Computed values

Task: estimate the r2SCAN+rVV10 result for a substitutional Ir impurity at the Co site (next to 10 Co and 2 W) in Co$_{8}$W (I4/mmm, tetragonal) (1 in 24).
Answer: mean density of states in a window of roughly ±0.4 eV centred on E$_{F}$ 1.026 states/eV per atom, spin polarization around the Fermi energy -45.47 %, total magnetic moment per cell 36.13 μ_B and largest local magnetic moment (spin contribution) 1.782 μ_B

Task: estimate the HSE result for Al$_{2}$NiRu$_{4}$Ge$_{3}$ (Cm, monoclinic).
Answer: mean density of states in a window of roughly ±0.4 eV centred on E$_{F}$ 0.256 states/eV per atom and energy relative to the composition-weighted average of Ru$_{4}$NiGe$_{5}$ and Ru$_{4}$NiAl$_{5}$ in their C2/m forms -65.00 meV/atom

Q: What does r²SCAN give for a substitutional Sn impurity at the Zr site (site 2 of 2) in InZr$_{4}$C$_{2}$Se (P-6m2, hexagonal) (1 in 16)?
A: The mean density of states in a window of roughly ±0.4 eV centred on E$_{F}$ is 0.296 states/eV per atom.

Q: What does r2SCAN+D3(BJ) give for a neutral As self-interstitial in As$_{10}$Te$_{3}$ (R-3m, rhombohedral) (52-atom cell, As-rich)?
A: The defect formation energy is 2.41 eV.

Q: What does r²SCAN give for a substitutional Zr impurity at the Nb site (site 1 of 2) in Mo$_{8}$W$_{5}$Nb$_{3}$ (Cmmm, orthorhombic) (16.7% Zr)?
A: The mean density of states in a window of roughly ±0.4 eV centred on E$_{F}$ is 0.507 states/eV per atom.

Task: estimate the WC result for a neutral Sn vacancy (next to 1 Se and 5 Te) in Sn2Ge4SeTe5 (P1) (24-atom cell, from the pure elements) (remark: doubtful: it includes the strain energy of another functional's geometry).
Answer: defect formation energy 0.74 eV

Task: estimate the PBEsol+DMFT result for a substitutional Mg impurity at the Cr site in CrInO$_{2}$ (R-3m, rhombohedral) (1 in 7).
Answer: max. long-lived d moment (PM state) 2.918 μ_B and instantaneous d-shell moment (maximum over sites) 3.068 μ_B

Task: estimate the DFT-LDA result for Os$_{2}$KCsF$_{12}$ (R-3m, rhombohedral).
Answer: largest local magnetic moment (spin contribution) 1.928 μ_B